Simulation summary

orthorhombic Cu3Sn [Cmcm], hydrogen at an interstitial site (H_i) by DFT (r2SCAN) → binding energy of an extra hydrogen atom to the host lattice -0.61 eV, ΔV on adding one H atom 2.6 Å3, H-induced change in net cell magnetic moment (one atom added) 0.00 μ_B
(100)-oriented half-Heusler yttrium platinum antimonide surface by r2SCAN+rVV10 → electron work function 3.80 eV
3R graphite (carbon), (0001)-oriented surface by r2SCAN+D4 → electron work function 4.29 eV; vs experiment: C (graphite): work function = 4.47 eV ((0001) face, highly oriented pyrolytic graphite, tape-cleaved reference, UPS)
rock-salt HfC [Fm-3m] by DFT (r2SCAN) → E_f -1.09 eV/atom; vs experiment: formation enthalpy = -209.6 kJ/mol